DFT results

LuPd4In (No. 216)
functional: LAK
theoretical electronic band gap: 0.00 eV